DFT results

* Zn substituting for Cu at the (101)[010] symmetric tilt grain boundary in θ-CuAl2, one solute atom per 0.92 nm²: RPBE (remark: not checked against measurements; a lower structure of the clean boundary exists) lowest segregation energy, referenced to a substitutional site in bulk CuAl₂ (negative values favour segregation) -0.02 eV